With LAK on r2SCAN geometries, we obtain for the metal atom (of those within 4 Å) whose 1s level changes most at interstitial H (charge +1) in amorphous InGaZnO4 (cooled at 3 K/ps) (remark: such values missed their lab check; a learned potential made the glass; most sites include a lasting rearrangement of the glass) a size of the quadrupole coupling C_Q of ⁶⁷Zn (mean over 7 sites where that is Zn) of 25.9 MHz, a size of the quadrupole coupling C_Q of ⁶⁷Zn (lowest of 7 sites where that is Zn) of 17.1 MHz, a size of the quadrupole coupling C_Q of ⁶⁷Zn (highest of 7 sites where that is Zn) of 44.5 MHz and a scatter (1σ) of the size of the quadrupole coupling C_Q of ⁶⁷Zn (over 7 sites where that is Zn) of 9.1 MHz.